Computed values

compound  symmetry  case  method  remark  result
GaBPAs  Pmm2  -  PET-OMat-S (machine-learned potential)  -  bulk modulus B 98 GPa
AlBNP  P3m1  -  HSE06  doubtful: it includes the strain energy of another functional's geometry  E_f -0.31 eV/atom
Gd₃Pt₂AuIn₃  P6̄2m  -  PBEsol+SOC  -  magnetization M 2.35 μB/atom
MoWRu₂Ni₄Si₁₀  C2  -  r²SCAN  -  E_f -0.26 eV/atom
ZrNbO₄  R3̄m  -  LDA  -  theoretical band gap 0.00 eV
W₂Ru₇Ir  P3m1  -  r²SCAN  -  mean atomic volume 14.1 Å³ per atom
Li₄Pd₂GaAl  P6̄m2  -  PET-OMat-S (machine-learned potential)  -  E_f -0.45 eV/atom
CuAuSn  I4/mmm  +2.4% uniaxial strain along [100]  r2SCAN+SOC  -  average DOS within approximately ±0.2 eV of the Fermi level 0.294 states/eV per atom